[PET-OMAD-S (machine-learned potential)] orthorhombic InAlAsSb (Pmc2_1, #26): volume = 28 Å3/atom